| crystal | space group | system | theory | remark | result |
|---|---|---|---|---|---|
| Na11Sb3S16 | P1 | - | HSE06 | - | theoretical band gap 2.87 eV |
| ordered Cs$_{0.5}$Na$_{0.5}$LuTe$_{2}$ | No. 194 | - | r2SCAN+rVV10 | - | net magnetic moment 0.00 μB per atom |
| ordered HfGa$_{0.5}$Al$_{0.5}$ | No. 12 | - | r2SCAN | - | density 10.00 g/cm³; energy above competing phases 44 meV/atom; cohesive energy 5.28 eV/atom; states at Fermi level 0.43 per eV per atom |
| GeLaRu (001) surface | No. 129 | - | r2SCAN | - | adsorption energy of whole CH4 in r2SCAN -0.11 eV |
| C$_{4}$Hf$_{9}$N$_{6}$ | No. 2 | - | r2SCAN | - | shear modulus 184 GPa; Young's modulus 440 GPa |
| In$_{17}$Li$_{3}$N$_{18}$ (001) surface | No. 6 | - | r2SCAN | may be polar | surface energy 1.36 J/m² |
| ScWC2 | R-3m | (10-14) surface, slab: large | r2SCAN | - | adsorption energy of H by r2SCAN -0.52 eV |
| CoPdPt (0001) surface | No. 166 | - | r2SCAN | - | surface energy 1.33 J/m² |
| GeHoNaSnTe$_{4}$ | No. 10 | - | r2SCAN+rVV10 | - | formation energy -0.85 eV per atom |
| wurtzite zinc telluride | No. 186 | H$_{i}$ | the study of a defect (r2SCAN, against HSE06's band edges) | - | defect's formation energy in mid-gap, under the growth that favours it 2.13 eV |
| H$_{4}$PdRb$_{2}$ | No. 136 | - | HSE06 | - | theoretical band gap 4.33 eV |
| plattnerite (lead(IV) oxide) | - | - | r2SCAN+rVV10 | - | net magnetic moment 0.00 μB per atom |
| Ag$_{2}$Li$_{3}$Mg$_{3}$Na$_{4}$Te$_{8}$ | No. 156 | - | r2SCAN | - | net magnetic moment 0.00 μB per atom |
| AsO$_{5}$Sb | No. 15 | - | HSE06 | - | theoretical least direct gap 4.09 eV; theoretical band gap with spin-orbit coupling 4.09 eV |
| B$_{26}$Li$_{2}$Sr$_{3}$ | No. 65 | compare: mixture | PBEsol against the same mixture relaxed again | - | energy in PBEsol above the mixture of its competing phases 41 meV per atom |
| Ca$_{7}$Cu$_{16}$O$_{32}$Zn | No. 81 | - | r2SCAN+U | - | formation energy -1.40 eV per atom |
| Cu$_{2}$Ga$_{6}$Ti$_{3}$Zn | No. 139 | - | r2SCAN+rVV10 | - | shear modulus 66 GPa; Young's modulus 168 GPa |
| SSi$_{3}$TaZr | No. 63 | - | r2SCAN | - | formation energy -0.80 eV per atom |
| As$_{3}$PdSbTe$_{8}$Zr$_{8}$ | No. 166 | - | r2SCAN | - | density 6.77 g/cm³; energy above competing phases 57 meV/atom; cohesive energy 4.83 eV/atom; states at Fermi level 0.47 per eV per atom |
| V7FeB8 | Pmm2 | - | r2SCAN | - | formation energy -0.81 eV per atom |
| ordered Mg$_{0.25}$Cd$_{0.5}$Zn$_{0.25}$Te | No. 115 | - | r2SCAN | - | net magnetic moment 0.00 μB per atom |
| Cu$_{5}$Zr | No. 216 | - | r2SCAN | - | formation energy -0.14 eV per atom |
| As$_{9}$SbTi$_{2}$W$_{3}$ | No. 12 | - | r2SCAN | - | formation energy -0.30 eV per atom |
| Ag$_{3}$AlO$_{4}$ (210) surface | No. 218 | - | r2SCAN | - | surface energy 0.80 J/m² |